DFT results

InGaZnO4 with an amorphous structure, H atom (neighbours In at 1.90 Å (which has 5 O), Zn at 1.96 Å (3 O), In at 1.98 Å (4 O); nearest O at 2.60 and 2.65 Å) at an O vacancy holding two H (charge 0; as two H on metals; the missing O was bonded to 3 In and 1 Zn; nearest metals In at 1.8 Å, Zn at 2.0 Å, In at 2.2 Å, In at 2.6 Å and Ga at 3.5 Å)
functional: LAK on r2SCAN geometries
remark: such values missed their lab check, which had only other elements; a learned potential made the glass; includes a lasting rearrangement of the glass
electric quadrupole coupling constant C_Q of the ²H nucleus: 0.055 MHz
quadrupole asymmetry parameter η: 0.47